adsorbed atomic H layer on the Ru(10-10) face, H at a coverage of 14.4 × 10¹⁸ atoms m⁻²
functional: RPBE on rescaled rev-vdW-DF2 geometries
remark: the same calculation in rev-vdW-DF2 missed its lab check on pure metals
mean adsorption energy per H atom relative to gaseous ½ H2, negative if exothermic: -0.39 eV

three-coordinated Si defect (2 × Si, 1 × O neighbors) near the interface of Si(001) with SiO2, 1.2 Å into the Si from interface 1, total charge 0, reaction: Si-H → bare Si + H on a nearby anion
functional: DFT (r2SCAN)
remark: one path at one site in one model; the same calculation in HSE06 missed its lab check
activation barrier in the forward direction: 2.99 eV